DFT results

niobium diselenide (space group Pm) was studied in r2SCAN+rVV10, where its ρ equals 5.13 g cm⁻³, its cohesive energy equals 4.95 eV/atom and its electronic density of states at the Fermi level N(E_F) equals 0.249 per eV per atom. Measurements on NbSe2 (P63/mmc) find a density of 6.3 g/cm³. Within HSE06, K5DyO4 (space group Pmmn) is found to have a ρ of 3.15 g cm⁻³ and a decomposition energy (negative if stable) of 1 meV atom⁻¹. Within r2SCAN, Mg2Ir5ZnB2 (space group P4/mbm) is found to have a ρ of 14.16 g cm⁻³, a decomposition energy (negative if stable) of -56 meV atom⁻¹, a cohesive energy of 5.78 eV/atom and an electronic density of states at the Fermi level N(E_F) of 0.30 per eV per atom. Within r2SCAN, LiTi17Ta3C14O10 (space group P-3m1) is found to have a ρ of 5.86 g cm⁻³, a cohesive energy of 7.07 eV/atom and an electronic density of states at the Fermi level N(E_F) of 0.274 per eV per atom. Sc2In2Ta2N3 (space group P-3m1) was studied in r2SCAN, where its ρ equals 9.37 g cm⁻³, its cohesive energy equals 6.05 eV/atom and its electronic density of states at the Fermi level N(E_F) equals 0.236 per eV per atom. Na6Ba2SrTe6 (space group R-3) was studied in r2SCAN+rVV10, where its ρ equals 3.97 g cm⁻³, its decomposition energy (negative if stable) equals 12 meV atom⁻¹ and its cohesive energy equals 3.37 eV/atom. Within r2SCAN+rVV10, Be2AlSbTe2 (space group P63mc) is found to have a ρ of 4.73 g cm⁻³ and a cohesive energy of 3.56 eV/atom. TlGaO2 (space group R32) was studied in r2SCAN, where its ρ equals 8.13 g cm⁻³, its decomposition energy (negative if stable) equals -17 meV atom⁻¹ and its cohesive energy equals 4.22 eV/atom. Cu7Ag (space group Pmmm) was studied in r2SCAN, where its ρ equals 9.39 g cm⁻³, its decomposition energy (negative if stable) equals 50 meV atom⁻¹, its cohesive energy equals 3.72 eV/atom and its electronic density of states at the Fermi level N(E_F) equals 0.27 per eV per atom. Within r2SCAN, chalcopyrite BeSiP2 is found to have a ρ of 2.46 g cm⁻³, a decomposition energy (negative if stable) of -153 meV atom⁻¹ and a cohesive energy of 4.27 eV/atom. Ba12Sr4Ca7Mo8O45(BO3) (space group Cm) was studied in HSE06, where its ρ equals 5.48 g cm⁻³ and its decomposition energy (negative if stable) equals 35 meV atom⁻¹. Within r2SCAN, ordered Ta0.5Nb1.5In5 (space group Amm2) is found to have a ρ of 8.82 g cm⁻³, a decomposition energy (negative if stable) of 0 meV atom⁻¹, a cohesive energy of 3.76 eV/atom and an electronic density of states at the Fermi level N(E_F) of 0.44 per eV per atom.